DFT results

SevenNet-l3i5 (machine-learned potential) run on Ba2TiMnO6 (Fm-3m) (remark: not the ground state) finished: longitudinal speed of sound in a polycrystal = 6.621 km/s, transverse speed of sound in a polycrystal = 3.852 km/s, elastic Debye temperature = 542.9 K
revTPSS run on TiNbCo4Al2 (P4/mmm) (remark: doubtful: it includes the strain energy of another functional's geometry) finished: energy of formation = -0.53 eV per atom
PBE+U run on lithium magnesium chromium oxide Li₂MgCr₃O₈ (R3̄m, no. 166) finished: energy of formation = -2.30 eV per atom
rev-vdW-DF2 run on CsCl-type InLa (Pm3̄m, no. 221) finished: density of states within about 0.2 eV of the Fermi level = 0.602 states/eV per atom, mean Fermi velocity = 3.391 10⁵ m/s